Computed values

[r²SCAN] ZrGa2Ge (space group P4/mmm, tetragonal) (remark: doubtful): mean Fermi velocity ⟨v_F⟩ = 7.490 10⁵ m/s, ρλ along the c-axis = 10.72 10⁻¹⁶ Ω m²
[GGA-PBEsol] In3Ge (space group I4/mmm, tetragonal): mean Fermi velocity ⟨v_F⟩ = 10.83 10⁵ m/s, c11 = 38.27 GPa, c12 = 60.84 GPa, c13 = 55.39 GPa, c33 = 49.92 GPa, c44 = 11.46 GPa
[DFT-LDA] Sr2AgAl (space group P4/mmm, tetragonal): mean Fermi velocity ⟨v_F⟩ = 3.896 10⁵ m/s
[WC] ordered AlGe0.5Si0.5 (space group Cm, monoclinic) (remark: doubtful): mean Fermi velocity ⟨v_F⟩ = 8.804 10⁵ m/s